First-principles data

Task: estimate the LAK on r2SCAN geometries result for a Ga atom (bonded to 4 O; 3.36 Å from the defect) at interstitial H (charge +1; as a hydroxyl; nearest metals Zn at 2.6 Å, In at 2.6 Å, In at 2.7 Å, Ga at 3.4 Å and Ga at 3.4 Å) in amorphous InGaZnO4 (cooled at 270 K/ps) (remark: such values missed their lab check; a learned potential made the glass; the sign means little, as η is near 1).
Answer: ⁷¹Ga quadrupolar coupling constant C_Q 12.6 MHz

Task: estimate the r²SCAN result for a Ga atom (with a share of the trapped electrons; neighbours O at 1.90, 1.99, 2.00 and 2.20 Å; nearest metal Zn at 2.45 Å; 2.6 Å from the defect) at interstitial H (charge -1; as a hydroxyl; nearest metals Ga at 2.5 Å, Ga at 2.6 Å, Ga at 2.6 Å, Ga at 2.6 Å and In at 2.6 Å) in non-crystalline In–Ga–Zn oxide with [In]:[Ga]:[Zn] = 1:2:1 (remark: such values missed their lab check; a learned potential made the glass; metals trap two of the electrons, and in HSE06 such forms are almost never as stable as charge +1).
Answer: ⁷¹Ga quadrupolar coupling constant C_Q -22.0 MHz and η_Q 0.30

Q: What does LAK on r2SCAN geometries give for a Ga atom (bonded to 4 O at 1.83 to 1.90 Å) in a-Ga-Zn-O (cation ratio Ga:Zn = 2:1) (undefected host, quenched structure no. 2) (remark: such values missed their lab check; a learned potential made the glass)?
A: The ⁷¹Ga quadrupolar coupling constant C_Q is -15.0 MHz.

Q: What does r²SCAN give for a Ga atom (bonded to 5 O at 1.83 to 2.08 Å) in amorphous In-Ga-Zn oxide (In:Ga:Zn = 1:3:2) (defect-free, quenched sample 3) (remark: such values missed their lab check; a learned potential made the glass)?
A: The ⁷¹Ga quadrupolar coupling constant C_Q is -24.6 MHz and the η_Q is 0.15.

Task: estimate the LAK on r2SCAN geometries result for a Ga atom (bonded to 4 O; 2.66 Å from the defect) at interstitial H (charge +1; as a hydroxyl; nearest metals Ga at 2.5 Å, Zn at 2.6 Å, Zn at 2.6 Å, Ga at 2.7 Å and In at 2.7 Å) in amorphous In-Ga-Zn oxide (In:Ga:Zn = 1:1:2) (remark: such values missed their lab check; a learned potential made the glass).
Answer: ⁷¹Ga quadrupolar coupling constant C_Q 8.0 MHz

Task: estimate the HSE06 on r2SCAN geometries result for a Ga atom (bonded to 4 O at 1.82 to 1.88 Å) (the higher in coupling of 2 such) in non-crystalline In–Ga–Zn oxide with [In]:[Ga]:[Zn] = 2:2:1 (undefected host, quenched structure no. 8) (remark: such values missed their lab check; a learned potential made the glass).
Answer: ⁷¹Ga quadrupolar coupling constant C_Q 19.2 MHz

Task: estimate the LAK on r2SCAN geometries result for a Ga atom (bonded to 4 O at 1.84 to 1.92 Å) in a-In-Ga-O (cation ratio In:Ga = 2:1) (undefected host, quenched structure no. 2) (remark: such values missed their lab check; a learned potential made the glass).
Answer: ⁷¹Ga quadrupolar coupling constant C_Q 13.7 MHz

Q: What does LAK on r2SCAN geometries give for a Ga atom (bonded to 4 O at 1.81 to 1.87 Å) in non-crystalline In–Ga–Zn oxide with [In]:[Ga]:[Zn] = 1:3:6 (undefected host, quenched structure no. 4) (remark: such values missed their lab check; a learned potential made the glass)?
A: The ⁷¹Ga quadrupolar coupling constant C_Q is 6.5 MHz.

Q: What does r²SCAN give for a Ga atom (bonded to 5 O; 3.13 Å from the defect) at an O vacancy (charge 0; the missing O was bonded to 3 Ga; nearest metals Ga at 1.5 Å, Ga at 1.7 Å, Ga at 2.3 Å, Ga at 3.1 Å and Zn at 3.1 Å) in non-crystalline In–Ga–Zn oxide with [In]:[Ga]:[Zn] = 1:4:1 (remark: such values missed their lab check; a learned potential made the glass)?
A: The ⁷¹Ga quadrupolar coupling constant C_Q is 18.0 MHz and the η_Q is 0.77.

Task: estimate the HSE06 on r2SCAN geometries result for a Ga atom (bonded to 5 O; 3.81 Å from the defect) at an O vacancy (charge 0; the missing O was bonded to 2 In and 1 Ga; nearest metals In at 2.2 Å, In at 2.3 Å, Ga at 2.9 Å, In at 3.0 Å and Zn at 3.4 Å) in non-crystalline In–Ga–Zn oxide with [In]:[Ga]:[Zn] = 2:3:1 (remark: such values missed their lab check; a learned potential made the glass; it may ionize in a larger cell).
Answer: ⁷¹Ga quadrupolar coupling constant C_Q 14.0 MHz

Task: estimate the LAK on r2SCAN geometries result for a Ga atom (bonded to 4 O; 3.19 Å from the defect) at interstitial H (charge -1; as a hydroxyl; nearest metals Ga at 2.5 Å, In at 2.6 Å, Ga at 2.6 Å, In at 2.8 Å and Ga at 2.9 Å) in a-In-Ga-O (cation ratio In:Ga = 1:2) (remark: such values missed their lab check; a learned potential made the glass; metals trap two of the electrons, and in HSE06 such forms are almost never as stable as charge +1; includes a lasting rearrangement of the glass).
Answer: ⁷¹Ga quadrupolar coupling constant C_Q -30.5 MHz

Q: What does HSE06 on r2SCAN geometries give for a Ga atom (bonded to 5 O; 3.90 Å from the defect) at an O vacancy holding one H (charge -1; as H on metal; the missing O was bonded to 3 Ga; nearest metals Ga at 1.7 Å, Ga at 1.9 Å, Ga at 2.3 Å, Ga at 3.4 Å and Ga at 3.6 Å) in Ga2O3 with an amorphous structure (remark: such values missed their lab check; a learned potential made the glass; metals trap two of the electrons, and in HSE06 such forms are almost never as stable as charge +1)?
A: The ⁷¹Ga quadrupolar coupling constant C_Q is -25.1 MHz.

Q: What does HSE06 on r2SCAN geometries give for a Ga atom (neighbours O at 1.88, 1.91, 2.04 and 2.07 Å; H at 1.59 Å; nearest metal Ga at 2.90 Å; 1.58 Å from the defect) at an O vacancy holding one H (charge -1; as H on metal; the missing O was bonded to 3 Ga; nearest metals Ga at 1.5 Å, Ga at 1.7 Å, Ga at 1.9 Å, Ga at 3.3 Å and Ga at 3.5 Å) in a-Ga-Zn-O (cation ratio Ga:Zn = 5:1) (remark: such values missed their lab check; a learned potential made the glass; metals trap two of the electrons, and in HSE06 such forms are almost never as stable as charge +1)?
A: The ⁷¹Ga quadrupolar coupling constant C_Q is -23.9 MHz and the η_Q is 0.70.

Q: What does r2SCAN with semicore states give for a Ga atom (bonded to 4 O at 1.85 to 1.92 Å) (the higher in coupling of 2 such) in non-crystalline In–Ga–Zn oxide with [In]:[Ga]:[Zn] = 4:2:3 (undefected host, quenched structure no. 2) (remark: such values missed their lab check; a learned potential made the glass)?
A: The ⁷¹Ga quadrupolar coupling constant C_Q is 17.2 MHz.